Formula & System & Method & Remark & E$_B$(Ga 2p) − ⟨E$_B$(Ga 2p, defect-free film)⟩ [eV] \\
\hline
amorphous InGaZnO$_4$ with a low mass density of 5.53 g cm⁻³ & Ga atom (neighbours O at 1.84, 1.86, 1.87 and 1.89 Å; nearest metal Zn at 3.05 Å), pristine structure from quench run 6 & r2SCAN ΔSCF & not checked against measurements; a learned potential made the glass & 0.21 \\